Computed values

compound & symmetry & case & method & result \\
\hline
AgNbS2 & R-3m & - & r2SCAN+rVV10 & density 6.07 g/cm³; cohesive energy 4.94 eV/atom; states at Fermi level 0.056 per eV per atom \\
Tc3Al2Si4 & C2 & - & r2SCAN & density 6.44 g/cm³; cohesive energy 5.49 eV/atom; states at Fermi level 0.252 per eV per atom \\
KZnAs & P63/mmc & temperature: 300 & Boltzmann equation in PET-MAD, on a structure that the potential relaxed and DFT didn't & share of the lattice thermal conductivity that is tunnelling between modes at 300 K by the Boltzmann equation in a learned potential 1 %; share of the heat-carrying phonons' scattering that is by four-phonon collisions at 300 K by the Boltzmann equation in a learned potential 16 %; free path beyond which half of the heat is carried at 300 K by the Boltzmann equation in a learned potential 22.6 nm \\
LuInS2 & R-3m & - & HSE06 & computed least direct gap 2.55 eV \\